With PET-OMat-S (machine-learned potential), we obtain for Ta4HfW5 [P4/mmm] a V/N of 17.4 Å³ per atom. With MACE-MPA-0 (machine-learned potential), we obtain for KRuO3 [R-3] a V/N of 15.5 Å³ per atom.